First-principles data

[r2SCAN] CuAu-I AlGaAs2, Ag on the Al site, alloy with an ordered atomic arrangement: distance from the Ag atom to its nearest neighbour, As (charge 0) = 2.51 Å, displacement of the Ag atom from the lattice site (charge 0) = 0.05 Å, distance from the Ag atom to its nearest neighbour, As (charge -1) = 2.52 Å, displacement of the Ag atom from the lattice site (charge -1) = 0.01 Å, distance from the Ag atom to its nearest neighbour, As (charge -2) = 2.52 Å, displacement of the Ag atom from the lattice site (charge -2) = 0.02 Å